compound	symmetry	system	functional	remark	Fermi contact hyperfine constant of ⁷⁵As [MHz]	⁷⁵As dipolar hyperfine coupling A_dip (A∥ = A_iso + 2A_dip) [MHz]
zinc blende GaAs	F-43m, #216	Sn-As pair (SnGa–AsGa), charge 0, spin 1/2, about Cs symmetry, nucleus: As with 4 Ga at 2.44 to 2.45 Å, 5.56 Å from the atom with the most spin	r2SCAN on HSE06 geometries	the isotropic part lacks core polarization; in a test radical the isotropic part was over 25% off the all-electron value	53.0	4.24